Computed values

A Pd-on-Ta substitution (PdTa) in B-Ta2O5 (C2/c) was studied in DD-RSH-CAM, where its minimum Pd–O interatomic distance in charge state +1 equals 1.88 angstrom, its Δr(Pd) from the lattice site, q = +1 equals 0.23 angstrom, its minimum Pd–O interatomic distance in charge state 0 equals 1.91 angstrom, its Δr(Pd) from the lattice site, q = 0 equals 0.20 angstrom, its minimum Pd–O interatomic distance in charge state -1 equals 1.91 angstrom and its Δr(Pd) from the lattice site, q = -1 equals 0.18 angstrom.